Calculated properties

BiSeBr (Pnma), element: Se | r2SCAN meta-GGA | mean screening shift of Se 3d5/2 0.30 eV